Calculated properties

1. Al3AuLa3 (space group C2/m): r2SCAN meta-GGA real relative permittivity (n² − k²) at 633 nm -0.89, imaginary part of the dielectric constant at a wavelength of 633 nm 21
2. Sr3Mg11 (space group Immm): r2SCAN meta-GGA real relative permittivity (n² − k²) at 633 nm -15, imaginary part of the dielectric constant at a wavelength of 633 nm 12
3. Ir2TaZrCa (space group I-4m2): r2SCAN meta-GGA real relative permittivity (n² − k²) at 633 nm 2.9, imaginary part of the dielectric constant at a wavelength of 633 nm 13
4. Mn4WV (space group F-43m): r2SCAN meta-GGA real relative permittivity (n² − k²) at 633 nm 6.1, imaginary part of the dielectric constant at a wavelength of 633 nm 33
5. Y5TeS4 (space group C2/m): r2SCAN meta-GGA real relative permittivity (n² − k²) at 633 nm -5.8, imaginary part of the dielectric constant at a wavelength of 633 nm 3.7
6. Pt2PdCa5 (space group I4/mcm): r2SCAN meta-GGA real relative permittivity (n² − k²) at 633 nm -5.4, imaginary part of the dielectric constant at a wavelength of 633 nm 13
7. Ga2Rh5Y3 (space group P4/mbm): r2SCAN meta-GGA real relative permittivity (n² − k²) at 633 nm -3.3, imaginary part of the dielectric constant at a wavelength of 633 nm 16
8. Ba2Ge3 (space group Imm2): r2SCAN meta-GGA real relative permittivity (n² − k²) at 633 nm 7.1, imaginary part of the dielectric constant at a wavelength of 633 nm 8.3
9. GaPdSr (space group P-6m2): r2SCAN meta-GGA real relative permittivity (n² − k²) at 633 nm -9.7, imaginary part of the dielectric constant at a wavelength of 633 nm 6.5
10. IrCaSr2 (space group Pnma): r2SCAN meta-GGA real relative permittivity (n² − k²) at 633 nm -0.39, imaginary part of the dielectric constant at a wavelength of 633 nm 14
11. AlAgScY (space group F-43m): r2SCAN meta-GGA real relative permittivity (n² − k²) at 633 nm -1.5, imaginary part of the dielectric constant at a wavelength of 633 nm 15
12. Zn3Pd4Mg2 (space group C2/m): r2SCAN meta-GGA real relative permittivity (n² − k²) at 633 nm -13, imaginary part of the dielectric constant at a wavelength of 633 nm 11
13. Ga5Ba5Sb (space group P-6m2): r2SCAN meta-GGA real relative permittivity (n² − k²) at 633 nm 1.1, imaginary part of the dielectric constant at a wavelength of 633 nm 19
14. RuNiY2 (space group Fm-3m): r2SCAN meta-GGA real relative permittivity (n² − k²) at 633 nm -2.6, imaginary part of the dielectric constant at a wavelength of 633 nm 12
15. Sn2ZnMg2Y (space group Pmc21): r2SCAN meta-GGA real relative permittivity (n² − k²) at 633 nm 6.1, imaginary part of the dielectric constant at a wavelength of 633 nm 27
16. AgPt2Pd4 (space group R-3m): r2SCAN meta-GGA real relative permittivity (n² − k²) at 633 nm -16, imaginary part of the dielectric constant at a wavelength of 633 nm 18
17. Al6Zn2Mg (space group C2/m): r2SCAN meta-GGA real relative permittivity (n² − k²) at 633 nm -44, imaginary part of the dielectric constant at a wavelength of 633 nm 36
18. Al2CoSc (space group Cmcm): r2SCAN meta-GGA real relative permittivity (n² − k²) at 633 nm 1.4, imaginary part of the dielectric constant at a wavelength of 633 nm 20
19. SrCu3Pd4O12 (space group Im-3): r²SCAN+U real relative permittivity (n² − k²) at 633 nm 10, imaginary part of the dielectric constant at a wavelength of 633 nm 11
20. CoP3 (space group Im-3): r2SCAN meta-GGA real relative permittivity (n² − k²) at 633 nm 25, imaginary part of the dielectric constant at a wavelength of 633 nm 4.0
21. BaZn2GaGe (space group I4mm): r2SCAN meta-GGA real relative permittivity (n² − k²) at 633 nm 5.4, imaginary part of the dielectric constant at a wavelength of 633 nm 17
22. Ca2Cu4In3 (space group Cmce): r2SCAN meta-GGA real relative permittivity (n² − k²) at 633 nm -14, imaginary part of the dielectric constant at a wavelength of 633 nm 13
23. GaTa5Si2 (space group I4/mcm): r2SCAN meta-GGA real relative permittivity (n² − k²) at 633 nm 3.0, imaginary part of the dielectric constant at a wavelength of 633 nm 21
24. SnPdMg2 (space group Pmmn): r2SCAN meta-GGA real relative permittivity (n² − k²) at 633 nm -12, imaginary part of the dielectric constant at a wavelength of 633 nm 26
25. AuPd8Si2 (space group Immm): r2SCAN meta-GGA real relative permittivity (n² − k²) at 633 nm -10, imaginary part of the dielectric constant at a wavelength of 633 nm 20
26. Sm-type Dy: r2SCAN meta-GGA real relative permittivity (n² − k²) at 633 nm -2.4, imaginary part of the dielectric constant at a wavelength of 633 nm 20
27. NiPrP (space group P63/mmc): r2SCAN meta-GGA real relative permittivity (n² − k²) at 633 nm 1.6, imaginary part of the dielectric constant at a wavelength of 633 nm 11
28. In3CuMg12 (space group P4/mmm): r2SCAN meta-GGA real relative permittivity (n² − k²) at 633 nm -28, imaginary part of the dielectric constant at a wavelength of 633 nm 13
29. InNi2Sc6 (space group Immm): r2SCAN meta-GGA real relative permittivity (n² − k²) at 633 nm -2.6, imaginary part of the dielectric constant at a wavelength of 633 nm 17
30. GaCo2Ti2 (space group Immm): r2SCAN meta-GGA real relative permittivity (n² − k²) at 633 nm 8.6, imaginary part of the dielectric constant at a wavelength of 633 nm 31
31. Zn16CuSc2 (space group R3m): r2SCAN meta-GGA real relative permittivity (n² − k²) at 633 nm 0.99, imaginary part of the dielectric constant at a wavelength of 633 nm 22
32. Al4CoFe3 (space group P4/mmm): r2SCAN meta-GGA real relative permittivity (n² − k²) at 633 nm 3.4, imaginary part of the dielectric constant at a wavelength of 633 nm 24